[harmonic transition-state theory on r2SCAN+rVV10//rev-vdW-DF2] CHCCHCHCO(a) → CHCCHCHC(a) + O(a) on the Ir(100) facet (remark: the same calculation in rev-vdW-DF2 missed its lab check on barriers): log10 of the forward rate constant in s⁻¹ (200 °C) = 4.2, log10 of the forward rate constant in s⁻¹ (300 °C) = 5.7, log10 of the forward rate constant in s⁻¹ (400 °C) = 6.7, log10 of the backward rate constant in s⁻¹ (300 °C, per site at unit coverages) = 5.8
[harmonic transition-state theory on rev-vdW-DF2] the reaction CO* → C* + O* on Ru(0001) precovered with 11.8 F per nm², 1.02 nm² cell (remark: this method missed its lab check on clean surfaces' barriers; the barrier may be far too high, as the path may not begin at the reactant's lowest pose): log10 of the forward rate constant in s⁻¹ (200 °C) = -26.3, log10 of the forward rate constant in s⁻¹ (300 °C) = -19.6, log10 of the forward rate constant in s⁻¹ (400 °C) = -15.0, log10 of the backward rate constant in s⁻¹ (300 °C, per site at unit coverages) = -3.0, log10 of the reaction probability per collision from the gas (300 °C, if the layer doesn't block it) = -23.4